With HSE06, we obtain for a substitutional Ga impurity at the Si site in Co2AlSi2 (space group P-3m1, No. 164) (substitution level 1/18) a ΔE_sub of 0.70 eV.
With LDA, we obtain for C substituting for N (next to 3 Mg, 1 Ti and 2 Zr) in Mg2ZrTiN4 (space group P2/m) (1 in 16) (remark: doubtful: it includes the strain energy of another functional's geometry) a ΔE_sub of 4.50 eV.
Calculations on a substitutional Br impurity at the S site (site 2 of 2) in SeS (space group P212121, No. 19) (substitution level 1/16) with LDA (remark: doubtful: it includes the strain energy of another functional's geometry) yield a ΔE_sub of 0.39 eV.
With PET-OMat-S (machine-learned potential), we obtain for a substitutional P impurity at the B site in Fe4CoB2Si (space group Fmmm, No. 69) (substitution level 1/8) a ΔE_sub of 0.13 eV.
With PET-OMat-S (machine-learned potential), we obtain for S substituting for N (site 2 of 5) in Hf3ZrTiN5 (space group R3m) (1 in 20) a ΔE_sub of 2.97 eV.
With HSE06, we obtain for a substitutional Zr impurity at the Sr site in SrPt2Zn3 (space group P6/mmm, No. 191) (substitution level 1/6) a ΔE_sub of 0.44 eV.
With optB86b-vdW, we obtain for a substitutional Mg dopant in Pt (substitution level 1/27) (remark: doubtful: it includes the strain energy of another functional's geometry) a ΔE_sub of -2.53 eV.
With r2SCAN+SOC, we obtain for a substitutional vanadium impurity at the W site in beta-WB (substitution level 1/14) (remark: doubtful: it includes the strain energy of another functional's geometry) a ΔE_sub of -1.49 eV.
Calculations on Ga substituting for Ge (site 1 of 2) in Ag4CdGe2S7 (space group Cc) (1 in 4) with r2SCAN+rVV10 yield a ΔE_sub of -0.21 eV.
With PBEsol, we obtain for Te substituting for Se in MgAl2Se4 (space group I-42m) (1 in 20) a ΔE_sub of 0.85 eV.
With PBEsol, we obtain for a substitutional Ga impurity at the Cu site (site 1 of 2) in kesterite-type Cu2ZnSnSe4 (substitution level 1/8) (remark: doubtful) a ΔE_sub of 0.37 eV.
With r2SCAN, we obtain for P substituting for O in delafossite AgAlO2 (space group R-3m) (1 in 26) a ΔE_sub of 7.11 eV.
With r2SCAN, we obtain for a substitutional Bi impurity at the Ti site (site 2 of 2) in D024 TiPd3 (substitution level 1/12) a ΔE_sub of 2.06 eV.
Calculations on a substitutional Al impurity at the Zn site in ScHfRhZn (space group P4mm, No. 99) (substitution level 1/8) with PBEsol yield a ΔE_sub of -0.25 eV.
With PBEsol, we obtain for As substituting for Si in Y4SiPTe2 (space group P2/m) (1 in 4) a ΔE_sub of -1.62 eV.
With MACE-MPA-0 (machine-learned potential), we obtain for a substitutional In impurity at the B site in Mg3BN3 (space group P4/mmm, No. 123) (substitution level 1/8) a ΔE_sub of 4.56 eV.
With PBEsol, we obtain for Sn substituting for Pt in Ca2PtNiN (space group P4/mmm) (1 in 6) a ΔE_sub of 0.66 eV.
With r2SCAN, we obtain for a substitutional Pt impurity at the Au site (next to 12 Pd) in Pd8Au3 (space group C2/m, No. 12) (substitution level 1/9) a ΔE_sub of 0.25 eV.
With SevenNet-0 (machine-learned potential), we obtain for a substitutional Ni impurity at the Co site in Ta2Co (space group I4/mcm, No. 140) (substitution level 1/8) a ΔE_sub of 0.05 eV.
Calculations on a substitutional Mo impurity at the Ge site in chalcopyrite MgGeAs2 (substitution level 1/8) with PBEsol yield a ΔE_sub of 1.75 eV.
With HSE06, we obtain for Cd substituting for In in Sc3In2Te6 (space group C2/m) (1 in 6) (remark: doubtful: it includes the strain energy of another functional's geometry) a ΔE_sub of 0.01 eV.
With SevenNet-0 (machine-learned potential), we obtain for a substitutional Au impurity at the Pd site (site 1 of 2) in Pd2In (space group Pnma, No. 62) (substitution level 1/16) a ΔE_sub of 0.36 eV.
Calculations on Bi substituting for Te (next to 1 Cd and 3 Zn) in CdZnSeTe (space group Pm) (1 in 8) with vdW-DF3-opt1 (remark: doubtful: it includes the strain energy of another functional's geometry) yield a ΔE_sub of 1.90 eV.
With LAK, we obtain for a substitutional Ge impurity at the Ga site in GaAl3Sb4 (space group P3m1, No. 156) (substitution level 1/4) (remark: doubtful: it includes the strain energy of another functional's geometry) a ΔE_sub of 1.28 eV.
With r2SCAN-L, we obtain for a substitutional Mg impurity at the Sc site (3-fold site) in Sc3P (space group Pnma, No. 62) (substitution level 1/24) (remark: doubtful: it includes the strain energy of another functional's geometry) a ΔE_sub of 0.63 eV.
Calculations on a substitutional Fe impurity at the Ag site in wurtzite-stannite Ag2HgSnSe4 (substitution level 1/8) with PET-OMat-S (machine-learned potential) yield a ΔE_sub of 0.49 eV.
With TM, we obtain for a substitutional Pd impurity at the Ir site in VIr3 (space group Pm-3m, No. 221) (substitution level 1/24) (remark: doubtful: it includes the strain energy of another functional's geometry) a ΔE_sub of 0.64 eV.
Calculations on a substitutional Au impurity at the Cu site in stannite Cu2HgSnSe4 (substitution level 1/8) with r2SCAN yield a ΔE_sub of 0.76 eV.
Calculations on a substitutional Pt impurity at the Au site (next to 6 Bi and 2 Cu) in Au2Cu4Sn3Bi3 (space group P3m1, No. 156) (substitution level 1/6) with PBEsol (remark: doubtful) yield a ΔE_sub of -0.57 eV.
Calculations on a substitutional Mn impurity at the Mg site in Ca2MgAg4Al3 (space group P-4m2, No. 115) (substitution level 1/4) with r2SCAN+rVV10 yield a ΔE_sub of 0.49 eV.
Calculations on a substitutional Pb impurity at the In site (site 1 of 4) in In4Se3S (space group R3m, No. 160) (substitution level 1/16) with LDA (remark: doubtful: it includes the strain energy of another functional's geometry) yield a ΔE_sub of 1.31 eV.
With HSE06+D3(BJ), we obtain for a substitutional Si impurity at the Ga site in GaAlTe2 (space group P-6m2, No. 187) (substitution level 1/8) (remark: doubtful: it includes the strain energy of another functional's geometry) a ΔE_sub of 1.91 eV.